Calculations on Zr3Co2CuAl3 (P-62m) with r²SCAN yield an interband contribution to ε2 at 3 eV of 16 and an interband contribution to ε2 at 5 eV of 9.8.

With r²SCAN, we obtain for intermetallic HfZr₂In₃ (Cmmm, no. 65) an interband contribution to ε2 at 3 eV of 16 and an interband contribution to ε2 at 5 eV of 12.

With r2SCAN+rVV10, we obtain for nickel rhodium selenide (NiRhSe₄) (P2/m, no. 10) an interband contribution to ε2 at 3 eV of 13 and an interband contribution to ε2 at 5 eV of 4.5.

With r²SCAN, we obtain for intermetallic Sc₂Pd₄Sn₃ (P3̄m1, no. 164) an interband contribution to ε2 at 0.5 eV of 55, an interband contribution to ε2 at 0.75 eV of 58, an interband contribution to ε2 at 1 eV of 49, an interband contribution to ε2 at 1.25 eV of 40, an interband contribution to ε2 at 1.5 eV of 22 and an interband contribution to ε2 at 2 eV of 14.

With r²SCAN, we obtain for intermetallic La₅Co₂Zn₂ (Cmce, no. 64) an interband contribution to ε2 at 3 eV of 12 and an interband contribution to ε2 at 5 eV of 5.6.

With r²SCAN, we obtain for W₁₀Si₃B₃ (Fmm2, no. 42) an interband contribution to ε2 at 3 eV of 12 and an interband contribution to ε2 at 5 eV of 12.

Calculations on barium ruthenium germanide (BaRu₂Ge₂) (I4/mmm, no. 139) with r²SCAN yield an interband contribution to ε2 at 3 eV of 9.9 and an interband contribution to ε2 at 5 eV of 5.9.

With r²SCAN, we obtain for intermetallic Ba₂PtAg (P2₁/m, no. 11) an interband contribution to ε2 at 3 eV of 9.3 and an interband contribution to ε2 at 5 eV of 3.8.

Calculations on intermetallic BaPdPtSn (R3m, no. 160) with r²SCAN yield an interband contribution to ε2 at 3 eV of 5.5 and an interband contribution to ε2 at 5 eV of 4.3.

Calculations on Ca2Pt6Ge3 (P-62m) with r²SCAN yield an interband contribution to ε2 at 0.5 eV of 51, an interband contribution to ε2 at 0.75 eV of 44, an interband contribution to ε2 at 1 eV of 33, an interband contribution to ε2 at 1.25 eV of 20, an interband contribution to ε2 at 1.5 eV of 19 and an interband contribution to ε2 at 2 eV of 15.

Calculations on CaBi(AsO₄)₂ (I4̄, no. 82) with r²SCAN yield an interband contribution to ε2 at 3 eV of 1.3 and an interband contribution to ε2 at 5 eV of 1.8.

Calculations on In₄GeSb₂Po (I4̄2m, no. 121) with r2SCAN+rVV10 yield an interband contribution to ε2 at 3 eV of 11 and an interband contribution to ε2 at 5 eV of 9.5.

Calculations on intermetallic Ca₂YPd₃ (Cmmm, no. 65) with r²SCAN yield an interband contribution to ε2 at 0.5 eV of 25, an interband contribution to ε2 at 0.75 eV of 23, an interband contribution to ε2 at 1 eV of 38, an interband contribution to ε2 at 1.25 eV of 32, an interband contribution to ε2 at 1.5 eV of 21 and an interband contribution to ε2 at 2 eV of 7.7.

With r²SCAN, we obtain for SrCaAl4 (F-43m) an interband contribution to ε2 at 3 eV of 11 and an interband contribution to ε2 at 5 eV of 4.5.

Calculations on intermetallic CaCu₂GaAl (P4/nmm, no. 129) with r²SCAN yield an interband contribution to ε2 at 3 eV of 3.9 and an interband contribution to ε2 at 5 eV of 6.2.

Calculations on La2Rh3Cu (R-3m) with r²SCAN yield an interband contribution to ε2 at 0.5 eV of 43, an interband contribution to ε2 at 0.75 eV of 45, an interband contribution to ε2 at 1 eV of 35, an interband contribution to ε2 at 1.25 eV of 37, an interband contribution to ε2 at 1.5 eV of 36 and an interband contribution to ε2 at 2 eV of 25.